According to DFT-HSE06, a (001) slab of RhSn$_4$ (I4$_1$/acd, #142) (11.6 Å thick) has a density of states within about 0.2 eV of the Fermi level of 0.370 states/eV per atom.